Calculated properties

Re-doped Σ5 (210)[001] symmetric tilt grain boundary of bcc Mo, solute swapped for a Mo atom 1.1 Å from the plane of the boundary, one per 0.89 nm² of boundary area by r2SCAN meta-GGA (remark: this method missed its lab check) -> dopant or impurity segregation energy, bulk Mo substitutional site as zero (negative if trapped) -0.31 eV